When ZnF$_2$ (101)/monoclinic Ga$_2$O$_3$ (100) is calculated with r2SCAN+rVV10, the work of separation W$_{sep}$ is 0.874 J/m², the shortest distance across the interface is 1.93 Å and the interface dipole potential is 0.804 eV.
When Pd (111)/Ta (100), lattice match 2 is calculated with r2SCAN+rVV10, the work of separation W$_{sep}$ is 5.25 J/m², the shortest distance across the interface is 2.46 Å and the contact potential difference (CPD) is 1.43 eV.
We ran r2SCAN+rVV10 on Fm-3m BaS(100) on P-4m2 AlInP2(001) [zincblende (100)] and found that its work of separation W$_{sep}$ is 0.665 J/m², its shortest distance across the interface is 2.55 Å and its interface dipole potential is -1.32 eV.
We ran r2SCAN+rVV10 on ZnSnSb$_2$ (110)/InAs (110) and found that its work of separation W$_{sep}$ is 1.33 J/m², its shortest distance across the interface is 2.41 Å and its interface dipole potential is -0.00214 eV.
When Pt$_2$Si (101)/ZnPtF$_6$ (01$\bar{1}$2) is calculated with r2SCAN+rVV10 (remark: this method failed a lab check: work of separation), the work of separation W$_{sep}$ is 0.599 J/m².
When Xe (110)/LaCuOSe (100) is calculated with r2SCAN+rVV10, the work of separation W$_{sep}$ is 0.188 J/m², the shortest distance across the interface is 3.53 Å and the interface dipole potential is -0.234 eV.
We ran r2SCAN+rVV10 on V$_2$AlC (0001)/Pd (111) and found that its work of separation W$_{sep}$ is 5.43 J/m², its shortest distance across the interface is 2.30 Å and its contact potential difference (CPD) is -0.408 eV.
We ran r2SCAN+rVV10 on Fm-3m Ag(110) on Cmcm CaPtO3(110) (remark: this method failed a lab check: work of separation) and found that its work of separation W$_{sep}$ is 2.01 J/m².